Simulation summary

Task: estimate the r²SCAN+rVV10 with HSE06 band edges result for Cr(110) on YTaO4(010) (M′-fergusonite structure).
Answer: barrier height ΦBn 1.15 eV

Q: What does r²SCAN+rVV10 with HSE06 band edges give for the rhombohedral PtCoO2 (11-20)/hexagonal GaN (10-10) interface, fit 3 (remark: this method failed a lab check: a barrier's change between two metals on one substrate)?
A: The barrier height ΦBn is 1.64 eV and the barrier height ΦBp is 1.56 eV.

Task: estimate the r²SCAN+rVV10 with HSE06 band edges result for Fm-3m Ag(111) on Fm-3m PbF2(111), fit 3 (remark: this method failed a lab check: a barrier's change between two metals on one substrate).
Answer: barrier height ΦBn 2.00 eV and barrier height ΦBp 3.42 eV

Q: What does r²SCAN+rVV10 with HSE06 band edges give for monolayer InSe on NbS2 (remark: this method failed a lab check: a barrier's change between two contacts, against spectra)?
A: The barrier height ΦBn is 1.81 eV and the barrier height ΦBp is 0.598 eV.

Task: estimate the r²SCAN+rVV10 with HSE06 band edges result for the cubic Mo (111)/hexagonal ZnS (0001)A [4H polytype] interface (remark: this method failed a lab check: a barrier's change between two metals on one substrate).
Answer: barrier height ΦBn 1.41 eV and barrier height ΦBp 2.03 eV

Task: estimate the r²SCAN with HSE06 band edges result for the Si (111)/Ti5Si3 interface.
Answer: barrier height ΦBn 0.321 eV and barrier height ΦBp 0.798 eV

Task: estimate the r²SCAN+rVV10 with HSE06 band edges result for the tetragonal TiAl (101)/cubic ZnSe (110) interface, fit 2 (remark: this method failed a lab check: a barrier's change between two metals on one substrate).
Answer: barrier height ΦBn 0.363 eV and barrier height ΦBp 1.98 eV

Task: estimate the r²SCAN+rVV10 with HSE06 band edges result for the hexagonal C (0001)/rhombohedral CsGeI3 (11-20) interface (remark: this method failed a lab check: a barrier's change between two metals on one substrate).
Answer: barrier height ΦBn 0.136 eV and barrier height ΦBp 0.932 eV

Task: estimate the r²SCAN+rVV10 with HSE06 band edges result for Mo (110)/bixbyite-structured Y2O3 (110).
Answer: barrier height ΦBn 2.00 eV

Task: estimate the r²SCAN with HSE06 band edges result for the Si (110)/Rh2Si interface.
Answer: barrier height ΦBn 0.566 eV and barrier height ΦBp 0.553 eV

Q: What does r²SCAN+rVV10 with HSE06 band edges give for the orthorhombic Pd3S (110)/tetragonal BaSrTi2O6 (100) [perovskite (110)] interface (remark: this method failed a lab check: a barrier's change between two metals on one substrate)?
A: The barrier height ΦBn is 0.281 eV and the barrier height ΦBp is 3.02 eV.

Task: estimate the r²SCAN+rVV10 with HSE06 band edges result for the cubic PrCd (100)/tetragonal Ag2BaGeS4 (110) interface (remark: this method failed a lab check: a barrier's change between two metals on one substrate; 4f levels left out).
Answer: barrier height ΦBn 0.552 eV and barrier height ΦBp 1.07 eV

Q: What does r²SCAN+rVV10 with HSE06 band edges give for the cubic VH2 (111)/hexagonal Li3As (0001) interface, fit 2 (remark: this method failed a lab check: a barrier's change between two metals on one substrate)?
A: The barrier height ΦBn is 0.784 eV and the barrier height ΦBp is 0.297 eV.

Task: estimate the r²SCAN+rVV10 with HSE06 band edges result for Fm-3m TiN(100) on I4/mcm SrS2(001) (remark: this method failed a lab check: a barrier's change between two metals on one substrate).
Answer: barrier height ΦBn 2.05 eV and barrier height ΦBp 0.330 eV

Task: estimate the r²SCAN+rVV10 with HSE06 band edges result for Cu (001)/delafossite-structured CuAlO2 (01−12).
Answer: barrier height ΦBn 1.73 eV

Task: estimate the r²SCAN+rVV10 with HSE06 band edges result for Ce(111) on K-ended KMgF3(001) (cubic perovskite structure).
Answer: barrier height ΦBn 2.51 eV

Task: estimate the r²SCAN+rVV10 with HSE06 band edges result for Hf(0001) on La2O3(0001) (A-type sesquioxide structure).
Answer: barrier height ΦBn 0.996 eV

Q: What does r²SCAN+rVV10 with HSE06 band edges give for the hexagonal Co (0001)/cubic MgS (100) interface (remark: this method failed a lab check: a barrier's change between two metals on one substrate)?
A: The barrier height ΦBn is 1.07 eV and the barrier height ΦBp is 2.76 eV.

Q: What does r²SCAN+rVV10 with HSE06 band edges give for the hexagonal ThNi2 (10-11)/hexagonal AlN (10-10) interface (remark: this method failed a lab check: a barrier's change between two metals on one substrate)?
A: The barrier height ΦBn is 2.86 eV and the barrier height ΦBp is 2.78 eV.

Task: estimate the r²SCAN+rVV10 with HSE06 band edges result for Pm-3m TbHg(100) on F-43m ZnSe(110), fit 2 (remark: this method failed a lab check: a barrier's change between two metals on one substrate; 4f levels left out).
Answer: barrier height ΦBn 0.453 eV and barrier height ΦBp 1.89 eV

Task: estimate the r²SCAN+rVV10 with HSE06 band edges result for the hexagonal YbSi2 (10-11)/trigonal MgI2 (0001) interface, fit 2 (remark: this method failed a lab check: a barrier's change between two metals on one substrate).
Answer: barrier height ΦBn 1.20 eV and barrier height ΦBp 2.94 eV

Q: What does r²SCAN+rVV10 with HSE06 band edges give for Cmcm Nb2B3(010) on P-3m1 MgCl2(0001) (remark: this method failed a lab check: a barrier's change between two metals on one substrate)?
A: The barrier height ΦBn is 0.301 eV and the barrier height ΦBp is 6.70 eV.

Task: estimate the r²SCAN+rVV10 with HSE06 band edges result for the cubic Ag (100)/tetragonal YPO4 (100) interface, fit 2 (remark: this method failed a lab check: a barrier's change between two metals on one substrate).
Answer: barrier height ΦBn 3.28 eV and barrier height ΦBp 4.59 eV

Q: What does r²SCAN with hybrid band edges give for the GaN–Ta2O5 interface (remark: a learned potential made the glass; this method failed a lab check: barrier for electrons)?
A: The ΔEc (Ta2O5 minus GaN) is 1.35 eV.

Q: What does r²SCAN+rVV10 with HSE06 band edges give for Pm-3m HoTl(100) on Fm-3m NaCl(100) (remark: this method failed a lab check: a barrier's change between two metals on one substrate; 4f levels left out)?
A: The barrier height ΦBn is 0.979 eV and the barrier height ΦBp is 5.71 eV.

Task: estimate the r²SCAN with HSE06 band edges result for the Ga2AsSb (110)/Ru2Si interface (remark: this method failed a lab check: a barrier's change between two contacts on one III–V crystal; this method failed a lab check: a barrier's change between two nitrides or other such compounds on Si or Ge).
Answer: barrier height ΦBn -0.00934 eV and barrier height ΦBp 0.421 eV

Q: What does r²SCAN with HSE06 band edges give for the ZnS (110)/Ni2Si interface (remark: this method failed a lab check: a barrier's change between two contacts on one III–V crystal; this method failed a lab check: a barrier's change between two nitrides or other such compounds on Si or Ge)?
A: The barrier height ΦBn is 1.27 eV and the barrier height ΦBp is 2.09 eV.

Task: estimate the r²SCAN+rVV10 with HSE06 band edges result for Pt (111)/rock salt-structured MgO (001).
Answer: barrier height ΦBn 4.34 eV

Q: What does r²SCAN with hybrid band edges give for amorphous Si0.8Sc0.2O1.16N0.5 on 4H-SiC (remark: a learned potential made the glass; this method failed a lab check: barrier for electrons)?
A: The ΔEc (Si0.8Sc0.2O1.16N0.5 minus 4H-SiC) is 2.20 eV.

Task: estimate the r²SCAN+rVV10 with HSE06 band edges result for P63/mmc Co(0001) on Fm-3m PbF2(111) (remark: this method failed a lab check: a barrier's change between two metals on one substrate).
Answer: barrier height ΦBn 2.04 eV and barrier height ΦBp 3.38 eV

Task: estimate the r²SCAN+rVV10 with HSE06 band edges result for the rhombohedral Mo3Te4 (10-11)/rhombohedral Al2O3 (01-12) interface (remark: this method failed a lab check: a barrier's change between two metals on one substrate).
Answer: barrier height ΦBn 4.75 eV and barrier height ΦBp 3.44 eV

Q: What does r²SCAN+rVV10 with HSE06 band edges give for the cubic NiSi2 (110)/orthorhombic InOF (100) interface (remark: this method failed a lab check: a barrier's change between two metals on one substrate)?
A: The barrier height ΦBn is -0.457 eV and the barrier height ΦBp is 3.60 eV.